Computed values

Al3MnN4 (Cm, monoclinic)
functional: r2SCAN meta-GGA
net moment: 0.50 μB/atom

Cu2SiO4 (P2/c, monoclinic)
functional: r2SCAN meta-GGA
largest atomic moment: 0.61 μB
magnetisation: 0.00 T
lead of parallel spins over the best other order: -28.3 meV per magnetic atom

NbNF2 (Pna21)
functional: r2SCAN+rVV10
calculated band gap: 1.76 eV

CrGaCuO4 (Imma, orthorhombic)
functional: r2SCAN+U
net moment: 0.00 μB/atom